Calculated properties

Q: What does r2SCAN give for a Zn atom (bonded to 4 O; to 5 O without the defect; 2.49 Å from the defect) at an O vacancy (charge 0; the missing O was bonded to 1 In, 1 Ga and 2 Zn; nearest metals Ga at 1.5 Å, Zn at 1.5 Å, In at 2.2 Å, Zn at 2.5 Å and Zn at 3.6 Å) in amorphous InGaZnO₄ generated with a cooling rate of 3 K/ps (remark: not checked against measurements; a learned potential made the glass; with the core hole its sign may differ)?
A: The Zn 1s BE shift (initial state only) vs. mean Zn BE of the defect-free film is 0.35 eV and the change in the atom's initial-state Zn 1s binding energy on introducing the defect is 0.29 eV.

Task: estimate the PBE0-D4//rev-vdW-DF2 result for the sublimation 1/2 Ga2(hmds)2(C7H17N2)2H2(s) → GaC13H36N3Si2(g) (C7H17N2 has SMILES CN(C)CC(C)(C)C[NH-]) (molecular crystal, space group P21/c, 2 formula units per primitive cell) (remark: the same calculation in rev-vdW-DF2 missed its lab check on differences between like compounds).
Answer: sublimation energy at 0 K without ZPE 149.2 kJ/mol and subl. enthalpy (298 K, ΔE_static − 2RT approximation) 144.2 kJ/mol

Q: What does HISS give for H interstitial in amorphous In-Ga-Zn-O (In:Ga:Zn = 1:1:2) (162-atom sample no. 8, Fermi level at the conduction band minimum, against ½H2) (remark: a learned potential made the glass; the activation energy is too high, to judge by measurements)?
A: The E_f + E_m (lowest formation energy, long-range migration barrier), q = +1 is 0.62 eV.

Q: What does optB88-vdW//rev-vdW-DF2 give for SiF₃* on Si-terminated NbSi₂(10-12) (remark: the same calculation in rev-vdW-DF2 missed its lab check)?
A: The energy of formation from HF(g), SiH₄(g) and H₂(g) is -4.58 eV.

Q: What does B2GP-PLYP-D3(BJ)//ωB97X-D3(BJ) give for electron-impact cracking of POCl gas to PO⁺ + Cl + 2e⁻ (remark: not checked against measurements)?
A: The 0 K thermochemical limit for the reaction is 12.04 eV.

Task: estimate the r2SCAN+rVV10 result for RuO4 adsorbed on a full inhibitor layer of CF3COOH (bound by CF3COOH + NH2* → C2O2F3* + NH3; 3.4 per nm²), less one molecule per cell, on a-Si₃N₄ surface bearing 4.3 NH₂ groups and 4.3 NH groups per nm² (1.16 nm² cell) (remark: not checked against measurements; one patch of a glass that a learned potential made; the slab has a lower form).
Answer: energy change on adsorption of the intact molecule (negative if bound) -0.61 eV

Task: estimate the HSE06-D3(BJ)//r2SCAN+rVV10 result for the etch step (*O)2SiF2 + NH3(g) → (*O)SiF2(NH2) + *OH (NH3 breaking the Si-O back bond; once the site has reacted with 1 HF) on α-cristobalite SiO2(101) with 4.9 single silanols per nm² (1.63 nm² cell) (remark: r2SCAN+rVV10 missed its lab check on barriers).
Answer: energy barrier from the adsorbed reactants to the transition state 1.50 eV, transition-state energy minus the sum of the isolated reactant energies 0.81 eV and back-reaction barrier 0.53 eV

Task: estimate the HSE06 at r2SCAN's lattice result for a nearest-neighbor S_Si–Oᵢ pair in diamond cubic Si (space group Fd-3m) (charge 0, Cs symmetry, local vibrational mode: the 2nd highest of 2, mostly of atoms other than the defect's O and S).
Answer: harmonic wavenumber for a supercell of 64 lattice sites with single-k-point sampling 542 1/cm

Q: What does B2GP-PLYP-D3(BJ)//ωB97X-D3(BJ) give for gaseous Hf(OMe)4(NCMe) (name: (acetonitrile)tetramethoxohafnium) (remark: not checked against measurements)?
A: The IE_v is 8.93 eV, the adiabatic ionisation energy is 7.93 eV, the EA_ad is 0.20 eV and the vertical detachment energy of the anion is 2.02 eV.

Q: What does ωB97M-V//ωB97X-D3(BJ) give for the gas-phase ion-pair formation e⁻ + Ni(CO)3(NCMe) → Ni(CO)2(NCMe)⁻ + CO⁺ + e⁻ (NCMe: acetonitrile) (remark: not checked against measurements)?
A: The 0 K thermochemical limit for the reaction is 15.04 eV.

Task: estimate the ωB97X-D3(BJ) result for gaseous AlMe(NHMe)⁻ (singlet, anion of: methyl(methylamido)aluminium).
Answer: Hirshfeld charge q(Al) -0.20 e, Hirshfeld fragment charge of the CH3 ligand -0.40 e and Hirshfeld charge on the methylamido ligand -0.40 e

Q: What does PBE0-D3(BJ) on r2SCAN+rVV10 geometries give for one H2 molecule in non-crystalline Ga₂O₃ (remark: not checked against measurements; a learned potential made the glass; for the intact gas, which may also react with the glass; in some cells a lower site may be missing)?
A: The E(host + gas) − E(host) − E(free gas) at the most stable site (median of 5 cells) is 0.04 eV.

Q: What does r2SCAN give for a Ti atom (bonded to 6 O at 1.89 to 2.21 Å and 1 N at 2.16 Å; bonded to the added O; 2.0 Å into the amorphous Al2O3 from the electrode's outer plane) at interstitial O (2.1 Å into the amorphous Al2O3 from the electrode's outer plane) in a stack of a-Al₂O₃ between two TiN(001) contacts (5.2 extra O/nm²) (remark: one small model of the interface; the stack has a lower, rebuilt form; includes a wider rearrangement of the stack; atoms move off their sites)?
A: The Bader atomic charge Q_B(Ti) in the electronic ground state is 2.26 e and the screening charge (electrons gained) on the core-hole atom in bands within roughly 1 eV of E_F is 1.11.

Task: estimate the HSE06 on r2SCAN+rVV10 geometries result for charge-compensated Sm-doped tetragonal HfO₂ (P42/nmc) with Sm on 6.25% of cation sites and vacancies on 1.56% of O sites (stress-free, one quasi-random Hf30Sm2O63 cell) (remark: not checked against measurements; the tetragonal cell is distorted, and is tetragonal only on average; 4f levels left out).
Answer: theoretical band gap (counting any defect levels) 6.1 eV

Task: estimate the r2SCAN result for C interstitial at the asymmetric Σ75 (3 -4 0)/(2 -11 10) grain boundary in bcc Mo (52.2°) (site ranked 133 of 140 from the most stable by a learned potential, 0.67 solute atoms per nm²).
Answer: smallest distance between an carbon atom and any molybdenum atom 1.94 Å, Bader charge on the carbon solute -1.54 e and Voronoi volume of the C solute 9.3 Å^3

Task: estimate the r2SCAN result for B trapped at a vacancy of Ru in RuAl (space group Pm-3m) (remark: not checked against measurements).
Answer: log₁₀(N_vac/N_host) for a trapped B fraction of 0.5 at T = 100 °C -13.6, log₁₀(N_vac/N_host) for a trapped B fraction of 0.5 at T = 400 °C -8.4 and log₁₀(N_vac/N_host) for a trapped B fraction of 0.5 at T = 800 °C -6.0

Task: estimate the HSE06 result for the point defect Moᵢ in monoclinic HfO₂ (space group P2₁/c) (net spin 2 μB at charge +2 and 1 μB at charge +1, in a metastable form at charge +1) (remark: such values missed their lab check).
Answer: Franck–Condon relaxation energy in charge state +2 after a vertical transition from charge state +1 0.90 eV, S_HR in charge state +2, from the geometry of charge state +1 23, effective phonon energy at charge +2, +2/+1 configuration coordinate 32 meV, Franck–Condon relaxation energy in charge state +1 after a vertical transition from charge state +2 0.88 eV, S_HR in charge state +1, from the geometry of charge state +2 22 and effective phonon energy at charge +1, +2/+1 configuration coordinate 31 meV

Q: What does r2SCAN+rVV10//rev-vdW-DF2 give for the reaction SiCl* + H* → HCl* + Si* on Si-terminated tetragonal MoSi2(112) precovered with 7.3 Si per nm² (1.24 nm² cell) (remark: the same calculation in rev-vdW-DF2 missed its lab check on clean surfaces' barriers; the barrier may be too high, as the path starts above the reactants' lowest state; the surface itself rearranges; the layer rearranges into a lower form than its reference; the search may have missed a lower arrangement of the layer)?
A: The E_TS(covered) − E_TS(clean), both relative to the gas phase is 0.51 eV.

Q: What does r2SCAN give for m-ZrO₂ (100) twin boundary (remark: not checked against measurements)?
A: The E_GB is 0.066 J/m^2 and the excess volume per unit area is 0.01 Å.

Task: estimate the r2SCAN+rVV10 result for a substrate-free Hf₀.₅Zr₀.₅O₂ film 6 cation layers thick, cut parallel to the (001) plane of the tetragonal P42/nmc crystal (indexed on a 3.6 × 3.6 × 5.2 Å cell, Hf and Zr in alternate planes, with 1 × (O replaced by 2 F) on each face per 26 Å² cell) (remark: not checked against measurements; the film left that phase as it relaxed, and what it became depends on the search).
Answer: effective coordination number (ECN) in cation layer 1 from the surface, top and bottom averaged 6.1, effective coordination number (ECN) in cation layer 2 from the surface, top and bottom averaged 6.6 and effective coordination number (ECN) in cation layer 3 from the surface, top and bottom averaged 6.6

Task: estimate the optB88-vdW//r2SCAN+rVV10 result for HfCl4 adsorbed on a full inhibitor layer of butyltrihydroxysilane (bound by Si(nBu)(OH)3 → SiC4H11O3* + ½ H2; 5.4 per nm²) on clean (110) surface of tungsten (1.48 nm² cell) (remark: not checked against measurements).
Answer: energy change on adsorption of the intact molecule (negative if bound) -0.54 eV

Q: What does r2SCAN-D4//ωB97X-D3(BJ) give for the electron-attachment-induced cleavage of vapor-phase VBr₃ into neutral VBr₂ and the atomic bromine anion (remark: not checked against measurements)?
A: The 0 K thermochemical limit for the reaction is -0.18 eV.

Task: estimate the r2SCAN+rVV10//rev-vdW-DF2 result for the reaction AlH(N(CH3)2)2* → Al(N(CH3)2)2* + H* on Al-terminated Al3Ti(110) (remark: this method puts whole depositions too far uphill).
Answer: ΔE_r (each adsorbed species calculated separately) 0.14 eV

Task: estimate the B2GP-PLYP-D3(BJ)//ωB97X-D3(BJ) result for gaseous RhF6⁻ (triplet, anion of: rhodium hexafluoride) (remark: the singlet is spin-contaminated, so the true gap is probably about twice this).
Answer: E_el(S = 0) − E_el(S = 1) 0.29 eV